Calculated properties

Crystal; Space group; Case; Theory; Result
Ag3GeS4; I-42m; -; r²SCAN-L; mean density of states in a window of roughly ±0.4 eV centred on E_F 0.554 states/eV per atom
cesium lithium chloride CsLiCl2; P4/nmm; (100) surface, 12.1-Å-thick slab; PET-OMAD-S (machine-learned potential); surface energy σ 0.20 J m⁻²
AgH3NBr (010) surface; P21/m; 8.9-Å-thick slab; vdW-DF2; electron affinity 3.35 eV
Ta-Re-W-Mn compound Ta4ReWMn2; Pmm2; -; MACE-MPA-0 (machine-learned potential); formation energy per atom -0.26 eV/atom